DFT results

When cubic La4As3 (I-43d) is calculated with r2SCAN, the cell volume per atom is 28 Å³ per atom.
We ran r2SCAN+U on triclinic Na32Mn7NbO32 (P1) and found that its cell volume per atom is 14 Å³ per atom.
We ran r2SCAN on cubic ScMg2Ag (Fm-3m) and found that its cell volume per atom is 20 Å³ per atom.
We ran r2SCAN on orthorhombic Gd2Co2AlC (Immm) and found that its cell volume per atom is 17 Å³ per atom.
We ran r2SCAN on SrRh6Si3As (P-6m2) and found that its cell volume per atom is 15 Å³ per atom.
When monoclinic copper germanium sulphide is calculated with r2SCAN+rVV10, the cell volume per atom is 18 Å³ per atom.
When monoclinic SbTe2 (P2_1/m) is calculated with r2SCAN+D4, the cell volume per atom is 36 Å³ per atom.
We ran r2SCAN on orthorhombic LaRhS3 (Pnma) and found that its cell volume per atom is 20 Å³ per atom.
We ran r2SCAN on cubic HeCa16 (Im-3m) (NM calculation) and found that its cell volume per atom is 41 Å³ per atom.
When monoclinic Pb5S2Br6 (C2/m) is calculated with r2SCAN+rVV10, the cell volume per atom is 31 Å³ per atom.
We ran r2SCAN on Ag7SeS3 (Cm) and found that its cell volume per atom is 21 Å³ per atom.
We ran r2SCANh on monoclinic Zn4HfTi5O16 (Cm) and found that its cell volume per atom is 11 Å³ per atom.